Calculated properties

When a (100)-oriented surface of K2CaSn2S4 (C2/m) (d_slab = 13.0 Å) is calculated with DFT (PBEsol), the surface formation energy is 0.29 J/m^2.

When a neutral Fe vacancy in FeCoNi2 (P-3m1) (36-atom cell) is calculated with PBEsol+DMFT, the maximum PM-phase persistent d-shell moment is 2.180 μ_B and the max. d-shell μ_inst is 2.565 μ_B.

When Nb incorporated on the Cu sublattice (Nb(Cu)) in anti-ReO3 tricopper nitride (substituted fraction x = 1/24) is calculated with r2SCAN meta-GGA, the theoretical HOMO-LUMO energy gap ΔEHL is 0.000 eV.

When chalcopyrite BeGeN2 is calculated with PET-OMAD-S (machine-learned potential), the lowest zone-centre optic mode frequency (negative when imaginary) is 253.1 1/cm.

We ran r2SCAN+D3(BJ) on Hf2Nb2S5Te3 (Pm) and found that its average DOS within approximately ±0.4 eV of the Fermi level is 0.476 states/eV per atom.

When a (010)-oriented surface of ThTlTe2Br (P2_1/m) (d_slab = 6.7 Å) is calculated with HSE06 hybrid DFT, the electron affinity (EA) is 3.80 eV.

We ran DFT (PBEsol) on Au incorporated on the Zn sublattice (Au(Zn)) in BaLa2ZnO5 (I4/mcm) (substituted fraction x = 1/4) and found that its cell spin magnetic moment is 1 μ_B and its largest on-site spin moment is 0.227 μ_B.

We ran r2SCAN meta-GGA on Ba substituting for Sr (8-fold site) in Sr6Zn5Al (Cmmm) (16.7% Ba) and found that its average DOS within approximately ±0.4 eV of the Fermi level is 0.677 states/eV per atom.

When PbTi3O7 (P2_1/m) is calculated with AK13, the theoretical largest gap near EF is 2.440 eV and the theoretical HOMO-LUMO energy gap ΔEHL is 2.440 eV.

We ran rVV10+SOC on a sheet of UNI (P4/nmm) (2 layers) (remark: doubtful) and found that its WF is 4.36 eV.

When NiIn2GeO6 (R3) is calculated with HISS, the theoretical largest gap near EF is 4.178 eV, the theoretical HOMO-LUMO energy gap ΔEHL is 4.178 eV and the largest on-site spin moment is 1.772 μ_B.

When a (110)-oriented surface of YCuP (I4_1md) (d_slab = 4.1 Å) is calculated with r2SCAN meta-GGA, the WF is 3.23 eV.

We ran r2SCAN meta-GGA on a (101)-oriented surface of V8Ru (I4/mmm) (d_slab = 5.6 Å) and found that its average DOS within approximately ±0.2 eV of the Fermi level is 1.315 states/eV per atom.

We ran GW (G0W0 from HSE06) on YCuOSe (P4/nmm) and found that its theoretical band gap is 2.39 eV. In experiments on it, the optical gap is 2.58 eV (polycrystal, bulk sample).

When As incorporated on the Te sublattice (As(Te)) (site 5 of 7) in MgCd5HgTe7 (P1) (substituted fraction x = 1/14) is calculated with HSE06 hybrid DFT (remark: doubtful: it includes the strain energy of another functional's geometry), the substitution energy is 1.94 eV.

We ran vdW-DF3-opt2 on Y3RhNi (P2_1/m) and found that its theoretical band gap is 0.00 eV.